DFT results

## monoclinic MgN4Nb2Sc in #10, neutral scandium-on-magnesium antisite (ScMg), 32-atom cell, from the pure elements
r2SCAN+SOC results
remark: doubtful: it includes the strain energy of another functional's geometry
E_form: -2.22 eV

## tetragonal MgPt2Zr2 in #127, neutral hydrogen interstitial (H_i), 30-atom cell, from the pure elements
DFT (PBEsol) results
E_form: -0.47 eV

## tetragonal Au3Ga4PdY2 in #115, neutral vacant gold site (VAu) (4-fold site), 30-atom cell, from the pure elements
HSE06 hybrid DFT results
remark: doubtful: it includes the strain energy of another functional's geometry
E_form: 0.61 eV

## orthorhombic B4Fe5Ni3 in #38, neutral iron-on-nickel antisite (FeNi) (next to 4 B, 5 Fe and 6 Ni), 36-atom cell, from the pure elements
HSE06 hybrid DFT results
remark: doubtful: it includes the strain energy of another functional's geometry
E_form: 0.24 eV